{"formula": "CaFe6Ge6", "sg": "P6/mmm, no. 191", "xc": "r²SCAN", "unscreened plasma energy of free electrons [eV]": 1.84, "least unscreened plasma energy over polarisations [eV]": 1.73, "lowest plasmon [eV]": 17.96, "sunlight absorbed by an opaque piece [%]": 46, "daylight through a 10 nm film [%]": 22, "width of hyperbolic range [eV]": 0.00}